* Al4IrYSi2 (P4/mmm): DFT (r2SCAN) stiffness coefficient c11 177 GPa, stiffness coefficient c12 78.3 GPa, stiffness coefficient c13 79.1 GPa, stiffness coefficient c33 177 GPa, stiffness coefficient c44 58.4 GPa, stiffness coefficient c66 25.6 GPa